Q: What does r2SCAN+rVV10 give for 5-atom Cu nucleus on a substrate-free MoS2 monolayer with one S vacancy for every 16 top S sites (prior to any reaction with the substrate) (remark: this method missed its lab check; the flat form isn't level)?
A: The energy of the heaped or upright form less the flat-lying form is -0.83 eV.

Q: What does rev-vdW-DF2 give for a 2-atom cluster of tungsten on an α-cristobalite SiO2(101) slab terminated with 4.9 single silanols nm⁻² (prior to any reaction with the substrate) (remark: the same calculation in r2SCAN+rVV10 missed its lab check; may include a change of the surface itself; rests on an intact structure that is metastable against reacting with the surface)?
A: The energy of the heaped or upright form less the flat-lying form is -0.14 eV.

Task: estimate the RPBE result for a cluster of 4 Mo atoms on the clean Ta termination of θ-TaN(0001) (prior to any reaction with the substrate) (remark: the same calculation in r2SCAN+rVV10 missed its lab check).
Answer: energy of the heaped or upright form less the flat-lying form 1.56 eV

Task: estimate the r2SCAN+rVV10 result for Cu_3 cluster supported on a WSe2 monolayer (prior to any reaction with the substrate) (remark: this method missed its lab check; the program warned about an electronic state).
Answer: energy of the heaped or upright form less the flat-lying form -0.24 eV

Task: estimate the PBEsol result for a 5-atom Sb cluster on bare monoclinic HfO2(-111) (unreacted with the surface) (remark: the same calculation in r2SCAN+rVV10 missed its lab check).
Answer: energy of the heaped or upright form less the flat-lying form -0.38 eV

Task: estimate the PBEsol result for a 5-atom Au cluster on Ru(0001), with a full layer of H in fcc hollows (prior to any reaction with the substrate) (remark: the same calculation in r2SCAN+rVV10 missed its lab check; rests on an intact structure that is metastable against reacting with the surface; the flat form isn't level).
Answer: energy of the heaped or upright form less the flat-lying form -0.14 eV

Task: estimate the PBEsol result for Au4 cluster on Ta(110) (prior to any reaction with the substrate) (remark: the same calculation in r2SCAN+rVV10 missed its lab check).
Answer: energy of the heaped or upright form less the flat-lying form 1.53 eV

Q: What does PBEsol give for Ru2 cluster on Pt(111) (prior to any reaction with the substrate) (remark: the same calculation in r2SCAN+rVV10 missed its lab check; its magnetic state differs between methods)?
A: The energy of the heaped or upright form less the flat-lying form is 2.37 eV.

Task: estimate the PBEsol result for a 6-atom Ru cluster on bare AlN(10-10) (unreacted with the surface) (remark: the same calculation in r2SCAN+rVV10 missed its lab check; a larger cell may hold a lower, longer shape; the flat form isn't level).
Answer: energy of the heaped or upright form less the flat-lying form 0.30 eV

Q: What does PBEsol give for Cu2 cluster on H-terminated Si(111) (one H per top Si atom) (prior to any reaction with the substrate) (remark: the same calculation in r2SCAN+rVV10 missed its lab check; rests on an intact structure that is metastable against reacting with the surface)?
A: The energy of the heaped or upright form less the flat-lying form is 0.15 eV.

Task: estimate the r2SCAN+rVV10 result for Mo_2/Gr (prior to any reaction with the substrate) (remark: this method missed its lab check).
Answer: energy of the heaped or upright form less the flat-lying form -0.04 eV

Q: What does r2SCAN+rVV10 give for a 4-atom Mo cluster on Mo(110) (unreacted with the surface) (remark: this method missed its lab check)?
A: The energy of the heaped or upright form less the flat-lying form is 2.34 eV.

Q: What does RPBE give for Au_6 on clean TiN(100) (prior to any reaction with the substrate) (remark: the same calculation in r2SCAN+rVV10 missed its lab check; a larger cell may hold a lower, longer shape)?
A: The energy of the heaped or upright form less the flat-lying form is 0.28 eV.

Task: estimate the PBEsol result for Cu_4 on clean RuAl(110) (prior to any reaction with the substrate) (remark: the same calculation in r2SCAN+rVV10 missed its lab check).
Answer: energy of the heaped or upright form less the flat-lying form 1.13 eV

Q: What does r2SCAN+rVV10 give for Ag3 cluster on W(110) (prior to any reaction with the substrate) (remark: this method missed its lab check; the heaped form may be barely stable, or a saddle)?
A: The energy of the heaped or upright form less the flat-lying form is 1.44 eV.

Task: estimate the r2SCAN+rVV10 result for a 5-atom Cu cluster on bare TiC(100) (unreacted with the surface) (remark: this method missed its lab check).
Answer: energy of the heaped or upright form less the flat-lying form -0.12 eV